Calculated properties

Crystal & Space group & Case & Method & Remark & Result \\
\hline
Mo(110), with half a layer of O in threefold hollows (2×1) & - & C atom (in C2H6N; bonded to 3 H and N; one of 2 alike) of reacted HfCp(NMe2)3 (split into C9H17HfN2 (on Mo and O) and C2H6N (on Mo)), coverage 0.89 per nm² & RPBE ΔSCF on r2SCAN+rVV10 geometries & its lab check passed, but had no case like this; other products may be lower & core-level C 1s binding energy (from the Fermi level, calibrated to one measured line) 285.22 eV \\
VF5 & Pnma & - & RPBE//rev-vdW-DF2 & not checked against measurements; has imaginary modes & harmonic free energy of formation at 200 °C (from solid V and F2 gas at 1 bar) -2.300 eV/atom; harmonic free energy of formation at 300 °C (from solid V and F2 gas at 1 bar) -2.236 eV/atom; harmonic free energy of formation at 400 °C (from solid V and F2 gas at 1 bar) -2.173 eV/atom \\
reaction [In(H$_{2}$O)$_{6}$]³⁺ + C$_{4}$H$_{4}$O$_{4}$²⁻ ⇌ [In(C$_{4}$H$_{5}$O$_{4}$)(OH)(H$_{2}$O)$_{4}$]⁺ + H$_{2}$O in aqueous solution & - & ligand, in any protonation state: succinate & ωB97M-V/C-PCM//B3LYP-D4 with no outer waters & the same calculation in ωB97M-V/SMD missed its lab check & log10 of the binding constant at 25 °C 36.3 \\
aqueous-phase hydrolysis of the Sn-O linkage by water in the Sn(OH)$_{3}$-OSn(OH)$_{3}$ cluster representing SnO$_{2}$ & - & microsolvated by 4 additional waters, hydrolysis in pure water & ωB97M-V/C-PCM//B3LYP-D4 & this method missed its lab check; the change with temperature is unreliable; the metal has fewer neighbors than in many solids, so may react far more easily than its film; the metal may hold too few waters; ωB97M-V's barriers on metals are below measured ones; forms with a further bridge, which can be much lower, were left out & log10 of the Eyring rate per bond in s⁻¹ (80 °C, in pure water) 6.2; log10 of the Eyring rate per bond in s⁻¹ (160 °C, in pure water) 7.4 \\
amorphous form of InGaZnO$_{4}$ & - & O atom (of a hydroxyl; neighbours Zn at 1.94 Å (which has 4 O), In at 2.14 Å (6 O), Zn at 2.14 Å (5 O); H at 0.986 Å; 0.99 Å from the defect) at interstitial H (charge +1; as a hydroxyl; nearest metals In at 2.4 Å, Zn at 2.5 Å, Zn at 2.6 Å, In at 2.6 Å and Ga at 2.7 Å) & r2SCAN with a full core hole & such values missed their lab check; a learned potential made the glass & shift of the onset of the O K-edge absorption (relative to the same atom without the defect) 2.49 eV; shift of the centroid of the O K-edge absorption (relative to the same atom without the defect) 1.06 eV \\
the gas-phase reaction Al(CH3CH(CH2)CH3)3 → Al(CH3CH(CH2)CH3)2(CH3CHCH2) + CH3 & - & - & a collision-limit estimate on CCSD(T)//PBE0-D3(BJ) with Lindemann falloff & not checked against measurements & log10 of an upper bound on the rate constant in s⁻¹ (300 °C, in 100 Pa of N2) -9.6 \\
gas-phase electron-impact dissociative ionization Ni(C$_{2}$H$_{4}$)(CO)$_{3}$ + e⁻ → CO⁺ + Ni(C$_{2}$H$_{4}$)(CO)$_{2}$ + 2e⁻ & - & - & r2SCAN-D4//ωB97X-D3(BJ) & not checked against measurements & thermochemical threshold energy at 0 K 14.79 eV \\
NiI2 adsorbed on Ni(111) & - & - & rev-vdW-DF2 & - & zero-point energy change on adsorption 0.02 eV; net Bader charge on the adsorbate -0.19 e; work function change on adsorption (one adsorbate per 0.85 nm²) -0.67 eV; highest harmonic wavenumber of the adsorbate 226 cm-1 \\
hydroxylated α-Al$_{2}$O$_{3}$(0001) surface (15.3 bridging OH nm⁻²) & - & reaction O-H* + (O)2AlCl* → (O)3Al* + HCl (later ligand exchange; following O-H* + AlCl3 → O-AlCl2* + HCl and then O-H* + O-AlCl2* → (O)2AlCl* + HCl; the grafted Al is bonded to two O and one OH of the surface), 1.37 nm² slab cell & RPBE//r2SCAN+rVV10 & not checked against measurements & reaction energy (to the separated products) 1.66 eV \\
CHFBr$_{2}$ → CFBr$_{2}$ + H (gas phase) & - & - & PBE0-D3(BJ)//ωB97X-D3(BJ) & not checked against measurements & bond dissociation energy at 0 K 3.92 eV \\
gallium mononitride & P6$_{3}$mc & glide on (11-22) with slip vector 1/3[-1-123], slip between atomic layers separated by 1.02 Å & r²SCAN & not checked against measurements & unstable stacking fault energy (also relaxed sideways) 3246 mJ/m²; fraction of the slip at the energy's maximum (also relaxed sideways) 0.73 \\
[1-100]-tilt (11-28) symmetric grain boundary in hexagonal close-packed ruthenium & - & - & r²SCAN & not checked against measurements & work of separation 4.52 J/m² \\
free-standing (112)-oriented anatase TiO$_{2}$ film (I41/amd, 6 cation layers thick) & - & HCl uptake: 1 per 29 Å² per face & r2SCAN+rVV10 & not checked against measurements; these methods wrongly put other TiO2 phases below rutile & energy relative to the bulk rutile (P42/mnm) phase and free HCl at 0 K 132.7 meV per cation; energy of the crystal that it was cut from relative to the bulk rutile (P42/mnm) phase -4.3 meV per cation \\
gas-phase dissociation BMe3⁺ → BMe2 + CH3⁺ & - & - & ωB97M-V//ωB97X-D3(BJ) & not checked against measurements & dissociation energy at 0 K 4.43 eV \\
gaseous ZrH2Cl & - & name: chlorodihydridozirconium & ωB97M-V//ωB97X-D3(BJ) & a structure keeps a stray imaginary mode & change in the cation's energy on relaxing from the neutral's geometry -0.46 eV \\
CHC(a) → C2(a) + H(a) on the Cu(111) facet & - & - & rev-vdW-DF2 & this method missed its lab check & activation barrier from the adsorbed reactant 1.45 eV \\
NiAs-type platinum monobismuthide & P6$_{3}$/mmc & - & HSE & not checked against measurements & Fermi surface area summed over both spins 31.0 Å⁻²; mean Fermi velocity 11.8 ×10⁵ m/s; density of states at the Fermi level 0.393 states/(eV atom) \\
4H-SiC & P63mc & O on C's site, 4H polytype, charge +1, spin 1/2, on the hexagonal site of C, about Cs symmetry, nucleus: Si with 3 C at 1.85 Å, with the most spin & HSE & the isotropic part lacks core polarization & isotropic ²⁹Si hyperfine coupling a -329 MHz; axial ²⁹Si hyperfine coupling b (A∥ = a + 2b) -62.1 MHz \\
the aqueous cleavage of the Si-Ge bond of SiH2(OH)-Ge(GeH3)3 (a cluster model of SiGe) by water & - & 3 further explicit waters, in pure water, direct path with no adduct & PBE0-D3(BJ)/SMD//B3LYP-D4 & this method missed its lab check; ωB97M-V's barriers for Ge and SiGe are far above those from measured etch rates & Gibbs energy barrier at 25 °C (largest rise from the reactants or any minimum reached first) 65.9 kJ/mol; log10 of the Eyring rate per bond in s⁻¹ (25 °C, in pure water) 1.3 \\
niobium trialuminide & I4/mmm & O$_{i}$, most favorable position, O surrounded by 5 Al and 1 Nb atoms, with respect to O in gaseous O$_{2}$ & PBEsol on rescaled r2SCAN geometries & not checked against measurements & solution energy (without zero-point energy) -1.65 eV; solution energy (with zero-point energy from r2SCAN) -1.64 eV \\
amorphous Zn2SiO4 & - & reaction Si-O + H2O → Si-OH + H-O of one molecule with one Si-O bond, at one 1.62 Å bond picked for a low transition state, with the attacked Si bonded to 4 O, and the leaving O to 1 Si and 2 Zn at angles of 95° and 142° to the bond & PBE0-D3(BJ) on r2SCAN+rVV10 geometries & barely checked against measurements; a learned potential made the glass; other bonds change too; probably about 0.2 eV too low, to judge by coupled cluster on molecules; the search is unsure in glasses with a metal; includes the molecule's move from another atom, where it may react more easily; the attacked bond doesn't fully break & activation barrier (from the molecule's lowest state beside the bond) 0.71 eV \\
amorphous 4:2:3 indium-gallium-zinc oxide & - & In atom (bonded to 6 O at 2.11 to 2.26 Å), defect-free, melt-quenched sample 2 & HSE06 on r2SCAN geometries & such values missed their lab check, which had only other elements; a learned potential made the glass & quadrupole coupling C_Q of ¹¹⁵In -167 MHz \\
C54 TiSi$_{2}$ (113) twin boundary with interstitial fluorine & - & 1.4 solute atoms per nm², with a the shortest axis and c the longest & LAK + Landauer transport & the same calculation in r2SCAN missed its lab check on pure metals' clean boundaries; may not be converged & specific resistance added to the clean boundary's 0.14 fΩ m²; specific resistance 1.80 fΩ m²; mean electron reflection probability 52.1 %; Landauer conductance per area 0.2897 ×10¹⁵ S/m² \\
V_O with added H near the a-Al$_{2}$O$_{3}$/a-In$_{3}$GaZn$_{2}$O$_{8}$ interface & - & 2.6 Å deep in a-In$_{3}$GaZn$_{2}$O$_{8}$, measured from interface 1 & HSE & one site in one model; the defect moves or rebonds away from this site; a lower structure may be missing; the passivant doesn't stay bonded at the defect; not checked against measurements & binding energy (positive if bound) relative to a free H atom (charge +2 before and after) 2.49 eV \\
amorphous In-Zn-O with In:Zn = 1:1 & - & O atom (bonded to 4 In; 2.65 Å from the defect) at interstitial H (charge -1; as a hydroxyl; nearest metals Zn at 2.0 Å, In at 2.4 Å, In at 2.7 Å, In at 2.7 Å and In at 3.0 Å) & HSE06 on r2SCAN geometries & such values missed their lab check; a learned potential made the glass; metals trap two of the electrons, and in HSE06 such forms are almost never as stable as charge +1 & quadrupole coupling C_Q of ¹⁷O 2.56 MHz \\
La-Ta co-doped m-Hf$_{0.5}$Zr$_{0.5}$O$_{2}$ (P21/c), 6.25 cat% La and 6.25 cat% Ta & - & epitaxial constraint: polar phase (001), biaxial strain -2%, orientation of lowest energy for this phase, 1 SQS, Hf$_{14}$Zr$_{14}$La$_{2}$Ta$_{2}$O$_{64}$ & r²SCAN & not checked against measurements & mean static permittivity (at fixed strain) 20.1; static permittivity normal to the film (at fixed strain, with its long axis along the film's normal and its twofold axis in the film's plane) 16.6; mean optical permittivity 4.75; lowest principal static permittivity (at fixed strain) 16.3; middle principal static permittivity (at fixed strain) 21.0; highest principal static permittivity (at fixed strain) 23.1 \\
hexagonal wurtzite Al$_{0.75}$Sc$_{0.25}$N with a cation-site Zn fraction of 2.08% and an anion-site O fraction of 2.08% & - & σ = 0, monodomain, single SQS configuration, Al$_{35}$Sc$_{12}$ZnN$_{47}$O & r2SCAN+rVV10 & this method missed its lab check & piezoelectric constant d33 14.9 pm/V; piezoelectric constant d31 -5.6 pm/V; piezoelectric constant d15 -2.8 pm/V; piezoelectric constant d33,f of a clamped film (along c) 9.03 pm/V \\
polar o-ZrO$_{2}$ co-doped on the cation sublattice with La (6.25%) and Ta (6.25%) & - & (001) film, 0% biaxial strain, one Zr$_{28}$La$_{2}$Ta$_{2}$O$_{64}$ SQS & r2SCAN+rVV10 & - & mean Bader charge of La 2.15 e; mean Bader charge of Zr 2.69 e; mean Bader charge of Ta 3.03 e; mean Bader charge of O -1.34 e \\
TS2 of Si-N scission by HF(aq) (silicon nitride modeled as the cluster Si(NH$_{2}$)$_{2}$(OH)-N(SiH$_{3}$)$_{2}$) & - & 3 further explicit waters, etchant at 1 mol/L, associative path; at this point: H transfer & ωB97M-V/SMD//B3LYP-D4 & - & Si-N Wiberg bond order (bond to the leaving group) 0.67; intrinsic atomic orbital charge on the central Si 1.83 e; intrinsic atomic orbital charge on the leaving N -1.34 e \\
OSG (SiCOH) with two methyl groups per three Si atoms (modeled as Si$_{27}$C$_{18}$O$_{45}$H$_{54}$) & - & reaction Si-CH3 + CH3OH → Si-OCH3 + CH4 of one molecule with one Si-CH3 bond, single site chosen for a low-energy transition state: bond length 1.83 Å, Si under attack with 3 O and 1 C neighbors, departing C with 3 H and 1 Si neighbors and angles to the bond of 111°, 111° and 111° & r2SCAN+rVV10 & this method missed its lab check on reaction energies; the glass is a bond-switching model & free energy of reaction (each gas at 1 bar, with the by-product removed to the gas, 25 °C) -1.12 eV; free energy of reaction (each gas at 1 bar, with the by-product removed to the gas, 400 °C) -0.98 eV; free energy of reaction (each gas at 1 bar, with the by-product removed to the gas, 900 °C) -0.79 eV \\
amorphous Si$_{2}$N$_{2}$O (1.7 NH$_{2}$/nm², 3.4 OH/nm², 3.4 NH/nm²) & - & reaction N-H* + MoOCl4 → N-MoOCl3* + HCl, at a gas pressure of 10 Pa, in a 1.18 nm² simulation cell & transition-state theory on rev-vdW-DF2//r2SCAN+rVV10 & this method missed its lab check on sticking probabilities; a lower path may exist; its edge-sharing tetrahedra may be unusually reactive; its electronic state is in doubt; one patch of a glass that a learned potential made; other bonds change too; the slab has a lower form; with estimated vibrations & log10 of the rate constant of the reaction from the adsorbed state in s⁻¹ (250 °C) 3.9 \\
BaIr2B2 & I4/mmm & r2SCAN structure & LAK + Boltzmann transport with a constant relaxation time & the same calculation in r2SCAN missed its lab check on Hall coefficients for a constant mean free path & ordinary weak-field Hall coefficient at 295 K (negative if electron-like) (field along a) -10.4 ×10⁻¹⁰ m³/C; ordinary weak-field Hall coefficient at 295 K (negative if electron-like) (field along c) 9.97 ×10⁻¹⁰ m³/C; ordinary weak-field Hall coefficient at 295 K (negative if electron-like) (averaged over directions) -3.63 ×10⁻¹⁰ m³/C \\